{"compound": "Pb₂Cd₂RbCs₃", "space_group": "Pm, no. 6", "system": "neutral vacancy on the Cs sublattice (site 3 of 3), 32 atoms per supercell, pure elements as reference", "method": "r2SCAN+rVV10", "formation enthalpy [eV]": 1.3}
{"compound": "(001) dicalcium silicate surface", "space_group": "C2/c, no. 15", "system": "11.9 Å slab", "method": "r²SCAN", "calculated energy gap [eV]": 4.7}
{"compound": "(101̄1) Cr₆YGe₆ surface", "space_group": "P6/mmm, no. 191", "system": "7.7 Å slab", "method": "PBEsol", "remark": "doubtful", "average DOS within approximately ±0.2 eV of the Fermi level [states/eV per atom]": 0.790, "electron spin polarization in an energy window around EF [%]": 7.65, "highest spin magnetic moment among all atomic sites [μ_B]": 1.024}
{"compound": "Al₅In₂P₃As₄", "space_group": "R3m, no. 160", "system": "Sn dopant on a P site (next to 4 Al), substituted fraction x = 1/9", "method": "r2SCAN+D3(BJ)-ATM", "total spin moment ms of the cell [μ_B]": 1, "highest spin magnetic moment among all atomic sites [μ_B]": 0.161}
{"compound": "(010) Sn₂Al₂La₃ surface", "space_group": "Immm, no. 71", "system": "4.6 Å slab", "method": "r²SCAN", "γ_surf [J/m²]": 1.1}
{"compound": "Sn₂CaSb", "space_group": "P4/mmm, no. 123", "system": "neutral O interstitial defect, calculated in a cell of 32 atoms", "method": "r²SCAN", "average DOS within approximately ±0.4 eV of the Fermi level [states/eV per atom]": 0.442}
{"compound": "(010) ZnNi₂Sc₂ surface", "space_group": "Immm, no. 71", "system": "7.7 Å slab", "method": "PBEsol", "calculated energy gap [eV]": 0.0}
{"compound": "Na2PtTe2", "space_group": "Cmc21", "system": "(010) surface, 11.4 Å film", "method": "BEEF-vdW", "calculated lowest direct band-gap energy E_dir [eV]": 0.785}
{"compound": "Ir₃Fe", "space_group": "Pm3̄m, no. 221", "method": "AM05", "average DOS within approximately ±0.4 eV of the Fermi level [states/eV per atom]": 1.262, "electron spin polarization in an energy window around EF [%]": 18.95, "highest spin magnetic moment among all atomic sites [μ_B]": 2.698}
{"compound": "ZnCdS₂", "space_group": "P4̄m2, no. 115", "system": "neutral O interstitial defect, 32 atoms per supercell, pure elements as reference", "method": "HSE06", "remark": "doubtful: it includes the strain energy of another functional's geometry", "formation enthalpy [eV]": 0.5}
{"compound": "CrRh6Ga", "space_group": "P4/mmm", "system": "neutral Ga vacancy, 32-atom cell", "method": "PBEsol+DMFT", "long-time d-shell moment in the paramagnet (maximum over sites) [μ_B]": 1.371, "maximum instantaneous local moment of a d shell [μ_B]": 2.516}
{"compound": "Sn₃Cd₂MgO₆", "space_group": "P1, no. 1", "system": "In dopant on a Cd site (site 1 of 2), substituted fraction x = 1/4", "method": "PET-OMat-S+D3(BJ) (machine-learned potential)", "substitutional energy [eV]": -0.3}
{"compound": "BaAu2AgGa", "space_group": "I-4m2", "system": "(100) surface, 4.4 Å film", "method": "r2SCAN+SOC", "average DOS within approximately ±0.2 eV of the Fermi level [states/eV per atom]": 0.390}
{"compound": "(0001) Mo₂Ti₃ surface", "space_group": "R3̄m, no. 166", "system": "4.6 Å slab", "method": "HSE12s", "average DOS within approximately ±0.2 eV of the Fermi level [states/eV per atom]": 1.224}
{"compound": "RhNb₄Ti₄", "space_group": "I4/mmm, no. 139", "system": "neutral vacancy on the Ti sublattice, 27 atoms per supercell, pure elements as reference", "method": "r²SCAN", "formation enthalpy [eV]": 2.8}
{"compound": "(112̄0) ScKO₂ surface", "space_group": "P6₃/mmc, no. 194", "system": "6.4 Å slab", "method": "HSE12", "calculated lowest direct band-gap energy E_dir [eV]": 4.055}